First-principles data

Compound	Case	Functional	Remark	Result
the reaction HCOOH* → COOH* + H* on Rh(211) precovered with 1.7 (EtCp) per nm²	1.78 nm² cell	rev-vdW-DF2	this method missed its lab check on clean surfaces' barriers	activation energy from the adsorbed reactant 0.16 eV; E<sub>TS</sub> − E(separately adsorbed products) 0.82 eV
reaction MoH2Cp2* → MoH2(cyclo[CCHCHCHCH])(Cp)* + H* on Mo(110) precovered with 4.6 H per nm²	1.75 nm² cell	optB88-vdW//rev-vdW-DF2	the same calculation in rev-vdW-DF2 missed its lab check on clean surfaces' barriers; an adsorbate's ring lies on the surface, and has nearly left its metal	activation energy from the adsorbed reactant 0.98 eV
reaction IrCp(CO)2* → Ir(CO)2* + (Cp)* on Ir(100)	-	optB88-vdW//rev-vdW-DF2	the same calculation in rev-vdW-DF2 missed its lab check; an adsorbate's ring lies on the surface, and has nearly left its metal; it probably has a faster way to split	activation energy from the adsorbed reactant 0.64 eV
ethyl-to-ethylidene step CpRu(CO)2Et* → CpRu(CO)2(CHCH3)* + H* on Ru(0001) with a precoverage of 7.5 NH per square nanometre	1.59 nm² cell	RPBE//rev-vdW-DF2	the layer has a lower arrangement that the search missed; only an estimate, as no saddle converged; the reactant is unbound in this method, so this means little	activation energy from the adsorbed reactant 1.03 eV